## cubic MnFe₄Ge₃ in Im3̄m
PBEsol results
formation energy referenced to the Im3̄m phases of Mn₅Ge₃ and Fe₅Ge₃: -50.91 meV atom⁻¹
isotropic shear modulus μ (Hill approximation): 118.1 GPa
modulus of elasticity (Hill average): 303.0 GPa
elastic stiffness coefficient c11: 355.3 GPa
elastic stiffness coefficient c12: 171.5 GPa
elastic stiffness coefficient c44: 139.6 GPa